crystal & symmetry & case & functional & result \\
\hline
rock-salt SrSe & Fm-3m & +3% biaxial strain in the (001) plane, other dimensions held & PBEsol & mean distance to the nearest neighbour 3.098 Å; shortest distance from Sr to its first shell of neighbours 3.098 Å; longest distance from Sr to its first shell of neighbours 3.191 Å \\
cubic triiron silicide & No. 221 & in the unit cell of Fe$_{3}$Ge & PBE & mean distance to the nearest neighbour 2.572 Å; mean distance from the Si site to its 12 nearest neighbours 2.572 Å \\
tetragonal Y$_{2}$CuO$_{4}$ & No. 139 & in the unit cell of Y$_{2}$AuO$_{4}$ & PBEsol & mean distance to the nearest neighbour 2.174 Å; mean distance from the Cu site to its 4 nearest neighbours 2.017 Å \\
BiSbTe$_{3}$ & - & two-dimensional structure, biaxial in-plane strain ε = +3% & PBEsol & mean distance to the nearest neighbour 3.048 Å; height between the outermost atoms 7.227 Å; shortest distance from Bi to its first shell of neighbours 3.073 Å; longest distance from Bi to its first shell of neighbours 3.229 Å \\
orthorhombic Ni$_{2}$GeSi & No. 26 & in the unit cell of Pt$_{2}$GeSi & PBE & mean distance to the nearest neighbour 2.422 Å; mean distance from the Ni site to its 10 nearest neighbours 2.737 Å \\
ReSeTe & - & sheet & r2SCAN & mean distance to the nearest neighbour 2.579 Å; height between the outermost atoms 3.172 Å; lattice constant a 3.572 Å; mean distance from the Re site to its 6 nearest neighbours 2.604 Å \\
β-molybdenum digermanide & - & +2.4% shear deformation between [100] and [001] & r2SCAN & mean distance to the nearest neighbour 2.660 Å; shortest distance from Mo to its first shell of neighbours 2.677 Å; longest distance from Mo to its first shell of neighbours 2.772 Å \\
MoSSe & - & sheet, +3.6% uniaxial strain along a shortest lattice vector & PBE & mean distance to the nearest neighbour 2.448 Å; height between the outermost atoms 3.203 Å; shortest distance from Mo to its first shell of neighbours 2.410 Å; longest distance from Mo to its first shell of neighbours 2.554 Å; transverse strain in the plane -0.905 % \\
orthorhombic titanium monoselenide & No. 62 & +2.4% uniaxial deformation along [100], cell otherwise fixed & PBEsol & mean distance to the nearest neighbour 2.535 Å; shortest distance from Se to its first shell of neighbours 2.535 Å; longest distance from Se to its first shell of neighbours 2.736 Å \\
IrCu3 & Pmm2 & - & PBEsol & mean distance to the nearest neighbour 2.541 Å; lattice constant a 2.649 Å; lattice constant b 4.221 Å; lattice constant c 4.353 Å; mean distance from the Cu site to its 12 nearest neighbours 2.585 Å \\
trigonal TlAlPAs & No. 156 & in the unit cell of InAlPAs & r2SCAN & mean distance to the nearest neighbour 2.462 Å; mean distance from the Tl site to its 4 nearest neighbours 2.575 Å \\
Mg6GaSb & P-6m2 & on the lattice of In6GaSb & PBE & mean distance to the nearest neighbour 3.295 Å; mean distance from the Mg site to its 12 nearest neighbours 3.367 Å \\